DFT results

crystal; symmetry; functional; ΔHf [eV/atom]
Ti2VC3; Immm; r2SCAN+SOC; -0.90